{"compound": "FeC2N2S2", "space_group": "P-1, no. 2", "method": "MS1", "remark": "doubtful: it includes the strain energy of another functional's geometry", "E_f [eV/atom]": 0.2}
{"compound": "Hf3Zr3As3PN2", "space_group": "Cm", "method": "r2SCAN", "E_f [eV/atom]": -1.4}
{"compound": "Cu4Si", "space_group": "Cmmm, no. 65", "method": "PBEsol", "E_f [eV/atom]": 0.0}
{"compound": "As2Se3", "space_group": "Pnma, no. 62", "method": "SCAN", "remark": "doubtful: it includes the strain energy of another functional's geometry", "E_f [eV/atom]": -0.1, "measured": "As2Se3 (rhomb): formation enthalpy -102.5 kJ/mol, or -0.2125 eV/atom (298 K)"}